Task: estimate the DFT-LDA result for Mg$_{3}$SeTe$_{2}$ (space group #156) (-1% biaxial strain in the (0001) plane).
Answer: average volume per atom 30 A^3/atom